Ga5As3Te3 (Cm) by a search for surface states (r2SCAN) (remark: may differ on a face or cut of like energy; a narrow gap among heavy atoms, without spin-orbit coupling) → theoretical part of the gap that surface states fill 0.00 eV, theoretical reach of filled surface states into the gap 0.00 eV, theoretical reach of empty surface states into the gap 0.00 eV
Ga4Sr3O9 (P-1), face: (0 0 1) by a search for surface states (r2SCAN) → theoretical part of the gap that surface states fill 0.66 eV, theoretical reach of filled surface states into the gap 0.66 eV, theoretical reach of empty surface states into the gap 0.00 eV
BeGeAsP (I212121) by a search for surface states (r2SCAN) → theoretical part of the gap that surface states fill 0.47 eV, theoretical reach of filled surface states into the gap 0.00 eV, theoretical reach of empty surface states into the gap 0.47 eV
SnTi2CaO6 (Pmn21) by a search for surface states (r2SCAN) (remark: may differ on a face or cut of like energy) → theoretical part of the gap that surface states fill 0.00 eV, theoretical reach of filled surface states into the gap 0.00 eV, theoretical reach of empty surface states into the gap 0.00 eV
calcium tantalum oxynitride (Pmc21), face: (1 0 0) by a search for surface states (r2SCAN) (remark: may differ on a face or cut of like energy) → theoretical part of the gap that surface states fill 0.93 eV, theoretical reach of filled surface states into the gap 0.93 eV, theoretical reach of empty surface states into the gap 0.00 eV
HfZr2N4 (Pnma) by a search for surface states (r2SCAN) → theoretical part of the gap that surface states fill 0.00 eV, theoretical reach of filled surface states into the gap 0.00 eV, theoretical reach of empty surface states into the gap 0.00 eV
Ag2HgSnTe2S2 (C2) by a search for surface states (r2SCAN+rVV10) (remark: may differ on a face or cut of like energy; a learned potential puts a cut that couldn't be used 0.14 J/m² lower; a narrow gap among heavy atoms, without spin-orbit coupling) → theoretical part of the gap that surface states fill 0.19 eV, theoretical reach of filled surface states into the gap 0.19 eV, theoretical reach of empty surface states into the gap 0.00 eV
CaCu2O4 (I41/a), face: (0 0 1), atoms: as cut by a search for surface states (r2SCAN) → theoretical part of the gap that surface states fill 1.00 eV
LaCuOTe (P4/nmm), face: (1 0 2), atoms: as cut by a search for surface states (r2SCAN+rVV10) → theoretical part of the gap that surface states fill 0.25 eV, theoretical reach of filled surface states into the gap 0.24 eV, theoretical reach of empty surface states into the gap 0.00 eV
magnesium germanium arsenide (I-42d), face: (1 0 2) by a search for surface states (r2SCAN+rVV10) → theoretical part of the gap that surface states fill 0.45 eV, theoretical reach of filled surface states into the gap 0.01 eV, theoretical reach of empty surface states into the gap 0.43 eV
GaAlN2 (Pna21) by a search for surface states (r2SCAN) → theoretical part of the gap that surface states fill 0.90 eV, theoretical reach of filled surface states into the gap 0.34 eV, theoretical reach of empty surface states into the gap 0.56 eV
boron carbide (Cm), face: (0 1 0) by a search for surface states (r2SCAN) → theoretical part of the gap that surface states fill 2.32 eV, theoretical reach of filled surface states into the gap 0.41 eV, theoretical reach of empty surface states into the gap 1.92 eV
Ga4SnSb2Te (I-4) by a search for surface states (r2SCAN+rVV10) (remark: may differ on a face or cut of like energy; a narrow gap among heavy atoms, without spin-orbit coupling) → theoretical part of the gap that surface states fill 0.00 eV, theoretical reach of filled surface states into the gap 0.00 eV, theoretical reach of empty surface states into the gap 0.00 eV
Al2GaN3 (Cmc21) by a search for surface states (r2SCAN) → theoretical part of the gap that surface states fill 0.74 eV, theoretical reach of filled surface states into the gap 0.12 eV, theoretical reach of empty surface states into the gap 0.62 eV
alpha-AgSbS2 (C2/c), face: (1 0 1), atoms: as cut by a search for surface states (r2SCAN+rVV10) → theoretical part of the gap that surface states fill 0.04 eV, theoretical reach of filled surface states into the gap 0.00 eV, theoretical reach of empty surface states into the gap 0.04 eV
wurtzite-derived Mg2SbN3 (Cmc21), face: (1 0 0), atoms: as cut by a search for surface states (r2SCAN) → theoretical part of the gap that surface states fill 0.19 eV, theoretical reach of filled surface states into the gap 0.01 eV, theoretical reach of empty surface states into the gap 0.18 eV
chalcopyrite magnesium silicon phosphide, face: (1 0 2) by a search for surface states (r2SCAN+rVV10) → theoretical part of the gap that surface states fill 0.60 eV, theoretical reach of filled surface states into the gap 0.28 eV, theoretical reach of empty surface states into the gap 0.33 eV
AlBe2AgTe4 (I-4), face: (1 0 2) by a search for surface states (r2SCAN+rVV10) → theoretical part of the gap that surface states fill 0.41 eV, theoretical reach of filled surface states into the gap 0.00 eV, theoretical reach of empty surface states into the gap 0.41 eV
Au2BaO4 (I41/a), face: (1 0 1), atoms: as cut by a search for surface states (r2SCAN) → theoretical part of the gap that surface states fill 1.84 eV
ZrMgN2 (I41/amd), face: (1 0 0) by a search for surface states (r2SCAN) → theoretical part of the gap that surface states fill 0.08 eV, theoretical reach of filled surface states into the gap 0.08 eV, theoretical reach of empty surface states into the gap 0.00 eV
ZnGa2GeN4 (Pmn21) by a search for surface states (r2SCAN) (remark: may differ on a face or cut of like energy) → theoretical part of the gap that surface states fill 0.13 eV, theoretical reach of filled surface states into the gap 0.10 eV, theoretical reach of empty surface states into the gap 0.03 eV
LaYTe3 (Pnma) by a search for surface states (r2SCAN) (remark: may differ on a face or cut of like energy; a narrow gap among heavy atoms, without spin-orbit coupling) → theoretical part of the gap that surface states fill 0.00 eV, theoretical reach of filled surface states into the gap 0.00 eV, theoretical reach of empty surface states into the gap 0.00 eV
Cd3HgS4 (P-43m), face: (1 1 0) by a search for surface states (r2SCAN+rVV10) → theoretical part of the gap that surface states fill 0.08 eV, theoretical reach of filled surface states into the gap 0.08 eV, theoretical reach of empty surface states into the gap 0.00 eV
Nd2Pt2O7 (Fd-3m) by a search for surface states (r2SCAN) (remark: may differ on a face or cut of like energy; 4f levels left out) → theoretical part of the gap that surface states fill 1.41 eV
RhSbAs (P21/c) by a search for surface states (r2SCAN) (remark: may differ on a face or cut of like energy; a narrow gap among heavy atoms, without spin-orbit coupling) → theoretical part of the gap that surface states fill 0.41 eV
Ga4Ca3O9 (P-1) by a search for surface states (r2SCAN) → theoretical part of the gap that surface states fill 0.27 eV, theoretical reach of filled surface states into the gap 0.27 eV, theoretical reach of empty surface states into the gap 0.00 eV
AlZn2O2N (Cmc21) by a search for surface states (r2SCAN) (remark: may differ on a face or cut of like energy) → theoretical part of the gap that surface states fill 0.35 eV, theoretical reach of filled surface states into the gap 0.35 eV
GaYN2 (Pna21), face: (1 0 0) by a search for surface states (r2SCAN) → theoretical part of the gap that surface states fill 0.91 eV, theoretical reach of filled surface states into the gap 0.22 eV, theoretical reach of empty surface states into the gap 0.69 eV
pyrochlore yttrium dititanate (Fd-3m), face: (1 1 0), atoms: as cut by a search for surface states (r2SCAN) → theoretical part of the gap that surface states fill 3.28 eV
AlCuSiSe4 (I-4) by a search for surface states (r2SCAN) → theoretical part of the gap that surface states fill 0.00 eV, theoretical reach of filled surface states into the gap 0.00 eV, theoretical reach of empty surface states into the gap 0.00 eV
SnMgAg2Te4 (I-42m), face: (1 0 2) by a search for surface states (r2SCAN+rVV10) → theoretical part of the gap that surface states fill 0.00 eV, theoretical reach of filled surface states into the gap 0.00 eV, theoretical reach of empty surface states into the gap 0.00 eV
TiBa2Si2O8 (P4bm), face: (1 1 0) by a search for surface states (r2SCAN) (remark: a learned potential puts a cut that couldn't be used 0.25 J/m² lower) → theoretical part of the gap that surface states fill 3.78 eV, theoretical reach of filled surface states into the gap 1.10 eV, theoretical reach of empty surface states into the gap 2.69 eV